Crystal, Space group, Case, Method, Remark, Result
clean MgO(100), -, "C atom (bonded to 2 C and F, and to Mg of the surface) of intact adsorbed hexafluorobutadiene, coverage 0.71 × 10¹⁴ cm⁻²", PBEsol ΔSCF on r2SCAN+rVV10 geometries, "its lab check passed, but had no case like this; at best metastable, as a reacted form is lower", "core-level C 1s binding energy (from the vacuum level of the adsorbate-free surface, calibrated to one measured line) 290.25 eV"
reaction Rh(EtCp)(cod)* → Rh(cyclo[CCH2CH2CHCHCH2CH2CH])(EtCp)* + H* on Rh(211) precovered with 11.2 H per nm², -, "1.78 nm² cell, cod: 1,5-cyclooctadiene", optB88-vdW//rev-vdW-DF2, "the same calculation in rev-vdW-DF2 missed its lab check on clean surfaces' barriers; an adsorbate's ring lies on the surface, and has nearly left its metal; the barrier may be too high, as the path starts above the reactants' lowest state", activation barrier from the adsorbed reactant 0.93 eV
low quartz (O₂Si), -, "C–vacancy complex (CSi–VO), spin magnetic moments of 1 and 0 μB in charge states +1 and 0, respectively, metastable in charge state 0", r²SCAN, one charge is never the lowest (negative U); one vibration describes it poorly; such values missed their lab check, "effective phonon energy (charge +1, along the +1/0 configuration coordinate) 21 meV; Huang Rhys factor (charge 0, from the geometry of charge +1) 75; effective phonon energy (charge 0, along the +1/0 configuration coordinate) 34 meV; emission width at 0 K (electron capture at charge +1) 0.51 eV"
GaN, -, "Ge–Mn complex (GeGa–MnGa), charge 0, spin 5/2, about C1 symmetry, nucleus: Ga with 4 N at 1.91 to 1.96 Å, 3.17 Å from the atom with the most spin", PBEsol on HSE06 geometries, the isotropic part lacks core polarization, isotropic ⁶⁹Ga hyperfine coupling a 12.1 MHz; axial ⁶⁹Ga hyperfine coupling b (A∥ = a + 2b) 0.65 MHz
β-Si₃N₄(0001) with 6.0 NH₂/nm² and 6.0 NH/nm², -, "band of the rock of CH3 bonded to N (mixed with the antisymmetric N-C stretch of CH3 bonded to N; the 4th highest in wavenumber of 4 such; one mode per cell) at the reacting site after the step N-H* + SiMe2(NMe2)2 → N-SiMe2(NMe2)* + HNMe2, simulation cell of 1.5 nm²", r2SCAN+rVV10, the product may have lower forms, share of the named motion in the band 78 %
Si(111) surface with all other sites capped by H, -, "band of the symmetric Si-H stretch of SiH2 bonded to Cl and Si (one mode per cell) at the reacting site after the step SiH2Cl2(g) → SiH2Cl* + Cl* (at two neighbouring top atoms (bare Si and bare Si)), simulation cell of 1.2 nm²", PBEsol, the product may have lower forms, harmonic wavenumber 2131 cm-1
cubic CSi, "F4̄3m, #216", "Sn substituting for Si at the C core of a 90° Shockley partial, Burgers vector 1/6⟨112⟩, line along ⟨110⟩, glide plane (111), core structure: glide set, with the double-period reconstruction, one defect per 12.3 Å of line", r²SCAN, -, "distance from Sn to its nearest atom (at the core, charge 0) 2.10 Å; Löwdin charge of Sn (at the core, charge 0) 1.09 e; distance of its best site from the core's centre (charge 0) 3.6 Å; excess Voronoi volume of its best site in the clean core (charge 0) 6.6 %"
hexagonal La2O3, P-3m1, "F on O's site next to Zr on La's site, charge -1, spin 1/2, on the O site with 6 La at a mean 2.73 Å, about C1 symmetry, nucleus: La with 7 O at 2.31 to 2.78 Å, 6.68 Å from the atom with the most spin", PBEsol on HSE06 geometries, the cell is far too small for this state, net spin on the atom (in its Voronoi cell) 0.006 electrons
bare monoclinic-phase HfO₂ (1̄11) substrate, -, "C atom (in C4H10N; bonded to 2 H, N and C; one of 2 alike) of the adsorbed product of the step SiH2(NEt2)2 → SiH2(NEt2)* + NEt2*, coverage 0.76 × 10¹⁴ cm⁻²", r2SCAN ΔSCF on r2SCAN+rVV10 geometries, not checked against measurements; the product may have lower forms, "core-level C 1s binding-energy shift (relative to C bonded to 2 H, N and C in gaseous SiH2(NEt2)2) -1.33 eV; initial-state part of the C 1s shift (relative to C bonded to 2 H, N and C in gaseous SiH2(NEt2)2) -0.10 eV; final-state (screening) part of the C 1s shift (relative to C bonded to 2 H, N and C in gaseous SiH2(NEt2)2) -1.23 eV"
gas-phase oxidative addition TaHCp2 + SiH4 → TaH2(SiH3)Cp2, -, -, ωB97X-D3(BJ), -, Hirshfeld charge on the Ta in the product 0.25 e
InP, -, "N–Si complex (NP–SiIn), charge +1, C3v symmetry, local vibrational mode: the 4th highest of 6, mostly of atoms other than the defect's Si and N, 2-fold degenerate, in a phonon gap", r²SCAN, -, "share of the mode's kinetic energy (on a P 2.37 Å from the defect's Si, the highest in share of 3 such) 0.27; share of the mode's kinetic energy (on a P 2.37 Å from the defect's Si, the 2nd highest in share of 3 such) 0.27; share of the mode's kinetic energy (on a P 2.37 Å from the defect's Si, the 3rd highest in share of 3 such) 0.26; share of the mode's kinetic energy (on the defect's N) 0.03"
amorphous ZrO2 on amorphous Al2O3, -, O atom (bonded to 4 Zr at 2.11 to 2.50 Å; 2.1 Å from the defect's centre; 4.4 Å into the amorphous ZrO2 from the interface) at an O vacancy (charge +2; 5.5 Å into the amorphous ZrO2 from the interface) in a stack, HSE06, one small model of the interface; includes a wider rearrangement of the stack, intrinsic-atomic-orbital (IAO) charge of O (ground state) -0.84 e
zinc-blende InAs, F-43m, "interstitial Si, charge +2", PBEsol (partly with r2SCAN force constants) + T-matrix, not checked against measurements; the defect's scattering is probably a little low; a charged defect's resonance can depend on the cell's size; the host's gap nearly or wholly closes in this functional, "lowest resonant phonon-scattering frequency (sharp or broad, from the scattering phase shifts) 2.2 THz"
reaction CuI* → Cu* + I* on Al-terminated θ-CuAl2(001) precovered with 6.8 I per nm², -, A = 1.46 nm², rev-vdW-DF2, this method missed its lab check on clean surfaces' barriers; the surface itself rearranges; an adsorbed atom has sunk below the surface; an adsorbed state may be short-lived; the saddle has no imaginary mode on a rigid slab; the saddle is mainly another motion than the bond's breaking; a reactant or product has no intact minimum, reverse activation barrier from the separately adsorbed products 0.27 eV
isolated slab with 8 metal-atom layers built from bulk P21/c Hf₀.₅Zr₀.₅O₂ in the (110) orientation, -, "Hf/Zr alternating plane by plane, after adsorption of 3 NH₃ per side per 38 Å² cell", r2SCAN+rVV10, not checked against measurements; some molecules are loosely bound and turn easily; sensitive to the arrangement of H, mean bond length in cation layer 1 (counted from the face with the higher vacuum level) 2.124 Å; mean bond length in cation layer 2 (counted from the face with the higher vacuum level) 2.147 Å; mean bond length in cation layer 3 (counted from the face with the higher vacuum level) 2.132 Å; mean bond length in cation layer 4 (counted from the face with the higher vacuum level) 2.135 Å; mean bond length in cation layer 5 (counted from the face with the higher vacuum level) 2.135 Å; mean bond length in cation layer 6 (counted from the face with the higher vacuum level) 2.131 Å
"amorphous multicomponent oxide with In, Ga and Zn cations in a mole ratio of 3:1:1", -, "Ga atom (neighbours O at 1.82, 1.83 and 1.84 Å; H at 1.59 Å; nearest metal In at 2.84 Å; 1.59 Å from the defect) at an O vacancy holding one H (charge +1; as H on metal; the missing O was bonded to 2 In, 1 Ga and 1 Zn; nearest metals Ga at 1.8 Å, Zn at 2.3 Å, In at 2.6 Å, In at 2.9 Å and In at 3.1 Å)", LAK ΔSCF on r2SCAN geometries, "not checked against measurements; a learned potential made the glass; without the cell's charged background, about 0.2 eV higher per unit of positive charge", core-level Ga 2p binding-energy shift (relative to its element's mean in the defect-free film) -0.14 eV